Computed values

According to r²SCAN, γ′-Ni₃Al in Pm3̄m, cubic has an enthalpy of formation of -0.42 eV atom⁻¹. Measurements on it find a formation enthalpy of -150.8 kJ/mol (298 K).
According to r²SCAN, Ni₃RhAs₈ in P2/m, monoclinic has a ρ_calc of 7.31 g/cm³, an energy relative to the most stable decomposition products of 16 meV per atom, an atomization energy per atom of 3.87 eV atom⁻¹ and a density of states at the Fermi level of 0.25 per eV per atom.
According to r²SCAN, Ni₃As₂S₂ in P3̄m1, trigonal has a ρ_calc of 6.09 g/cm³, an energy relative to the most stable decomposition products of 90 meV per atom, an atomization energy per atom of 3.97 eV atom⁻¹ and a density of states at the Fermi level of 0.34 per eV per atom.
According to r²SCAN, PbTiO₄ in P2₁2₁2, orthorhombic has a ρ_calc of 7.42 g/cm³, an energy relative to the most stable decomposition products of 60 meV per atom and an atomization energy per atom of 5.23 eV atom⁻¹.
According to r2SCAN+rVV10, the (0001) surface plane of GaAlPSe in R3m, rhombohedral has an ionization potential (same functional as the slab calculation) of 4.74 eV and an EA (slab functional) of 3.23 eV.
According to r²SCAN, KTlCO₃ in C2/c, monoclinic has a ρ_calc of 5.15 g/cm³, an energy relative to the most stable decomposition products of 10 meV per atom and an atomization energy per atom of 4.74 eV atom⁻¹.
At the r2SCAN+rVV10 level, AuS in C2/m, monoclinic shows an enthalpy of formation of -0.09 eV atom⁻¹.
At the r2SCAN level, a 4H-SiC crystal grown in hydrogen (10^−1 bar, 2100 °C, anion share 1) with Al incorporated at 10^20.3 cm⁻³ (remark: hydrogen from H2 or its compound with the anion, whichever gives it the lower chemical potential) shows a log₁₀ of the valence-band hole concentration in cm⁻³ of 20.11, a common logarithm of the compensating charge per cubic centimetre of 16.06 and a supersaturation in energy terms of -0.262 eV.
According to r2SCAN+rVV10, CsGeF₃ in R3m, rhombohedral has a self-trapping energy for holes of 0.92 eV and an energy of the self-trapped hole level above the valence band maximum of 2.65 eV.
According to r2SCAN+rVV10, the (001) surface of tetragonal BiOCl in P4/nmm has a semilocal ionisation potential IP = E_vac − EV of 7.80 eV and an E_vac − E_CBM (semilocal DFT) of 4.80 eV.
At the HSE06 level, TaON in P2₁3, cubic shows a theoretical energy gap of 3.65 eV. Experimentally, TaON (P21/c) has a band gap of 2.4 eV.
At the r2SCAN+rVV10 level, KCd₄P₃ in R3̄m, rhombohedral shows an enthalpy of formation of -0.29 eV atom⁻¹.